First-principles data

Task: estimate the r2SCAN meta-GGA result for a neutral missing Ti atom (v_Ti) (11-fold site) in trigonal Ti2Si (P31m, no. 157) (27-atom supercell).
Answer: electronic DOS in a window of about ±0.4 eV centered on the Fermi energy 0.799 states/eV per atom

Q: What does SG4 give for a Ga-for-Ge substitution (Ga_Ge) in monoclinic Cu2Pd6Ge (C2/m, no. 12) (substituted fraction x = 1/4) (remark: doubtful: it includes the strain energy of another functional's geometry)?
A: The energy of substitution is -0.24 eV.

Task: estimate the optPBE-vdW result for a W-for-Hf substitution (W_Hf) (next to 6 C) in trigonal ZrHfCN (P3m1, no. 156) (substituted fraction x = 1/8) (remark: doubtful: it includes the strain energy of another functional's geometry).
Answer: energy of substitution 1.56 eV

Q: What does BEEF-vdW give for a Mo-for-Nb substitution (Mo_Nb) in rhombohedral NbSc2LiO6 (R3, no. 146) (substituted fraction x = 1/4) (remark: doubtful: differences from other cells or methods may come from unequal k-meshes, smearings or other settings)?
A: The maximum local spin moment is 0.687 μ_B.

Q: What does DFT (PBEsol) give for a neutral missing Sb atom (v_Sb) (site 2 of 4) in trigonal Al3PSb2 (P3m1, no. 156) (supercell size: 36 atoms, reference: pure elements)?
A: The defect formation energy is 2.89 eV.

Q: What does SevenNet-l3i5 (machine-learned potential) give for orthorhombic Fe2LaPN (Cmcm, no. 63)?
A: The enthalpy of formation is -0.87 eV atom⁻¹.

Task: estimate the DFT-LDA result for cubic Zn2Zr3O (001) (P4132, no. 213) (film thickness 5.4 Å).
Answer: electronic DOS in a window of about ±0.2 eV centered on the Fermi energy 0.859 states/eV per atom

Task: estimate the SG4 result for SnGe3STe3 (Pm).
Answer: bulk modulus B 45 GPa